Computed values

amorphous SiO2 with 4.1 OH per nm², etch step (*O)2SiF2 + HF(g) + H2O(g) → (*O)SiF3 + *OH + H2O(g) (HF breaking the Si-O back bond, with H2O as the proton's relay), at a site where one Si atom starts bonded to F at 1.58, F at 1.58, O at 1.59, O at 1.61 Å, 1.45 nm² cell
functional: HSE06-D3(BJ)//r2SCAN+rVV10
remark: not checked against measurements; one patch of a glass that a learned potential made; one site of one small amorphous model; the reference surface relaxed to a lower form; the surface is metastable, as it has a lower form
co-adsorption energy of both molecules before reaction (negative if bound): -1.21 eV
reaction energy (from the separated reactants to the separated products): -0.31 eV
reaction energy (from the separated reactants to the separated products, at the best site found): -0.48 eV
reaction energy (from the separated reactants to the adsorbed products, before desorption): -1.01 eV

hydrogen-terminated silicon (111) with one Si-H bond per top-layer atom, etch step (*Si)SiI3 + HF(g) + H2O(g) → *SiH + H2O(g) + SiI3F(g) (HF breaking the last Si-Si back bond, with H2O as the proton's relay), 1.15 nm² surface cell
functional: HSE06-D3(BJ)//r2SCAN+rVV10 with a ωB97M-V cluster correction
remark: not checked against measurements
co-adsorption energy of both molecules before reaction (negative if bound): -0.72 eV
reaction energy (from the separated reactants to the separated products): -0.64 eV
reaction energy (from the separated reactants to the adsorbed products, before desorption): -1.30 eV
desorption energy of both gaseous products: 0.67 eV